DFT results

gaseous InCl2(NHtBu), name: (tert-butylamido)dichloroindium | B2GP-PLYP-D3(BJ)//ωB97X-D3(BJ) (remark: not checked against measurements; the ion is at best metastable) | adiabatic ionization energy 8.36 eV
gaseous AlH2(NEtMe), name: (ethylmethylamido)dihydridoaluminium | PBE0-D3(BJ)//ωB97X-D3(BJ) (remark: not checked against measurements) | adiabatic ionization energy 7.82 eV
gaseous RuEt(CO), name: carbonyl(ethyl)ruthenium | ωB97M-V//ωB97X-D3(BJ) (remark: not checked against measurements; a ground state's spin is unsure) | adiabatic ionization energy (the cation is rearranged) 6.94 eV
gaseous CH2CCN | ωB97M-V//ωB97X-D3(BJ) (remark: not checked against measurements) | adiabatic ionization energy 9.19 eV
gaseous W(CO)2(PH3), name: dicarbonyl(phosphine)tungsten | B2GP-PLYP-D3(BJ)//ωB97X-D3(BJ) (remark: not checked against measurements; a ground state's spin is unsure) | adiabatic ionization energy 7.26 eV
gaseous Al(CF3)3, name: tris(trifluoromethyl)aluminium | ωB97M-V//ωB97X-D3(BJ) (remark: not checked against measurements) | adiabatic ionization energy (the cation is in loosely held pieces) 7.99 eV | vertical electron affinity 1.29 eV | adiabatic electron affinity 2.23 eV | anion vertical detachment energy 3.24 eV
gaseous tBuCl, name: tert-butyl chloride | PBE0-D3(BJ)//ωB97X-D3(BJ) (remark: the ion is at best metastable) | adiabatic ionization energy 10.13 eV
gaseous NF2CF2 | ωB97M-V//ωB97X-D3(BJ) (remark: not checked against measurements) | adiabatic ionization energy 8.61 eV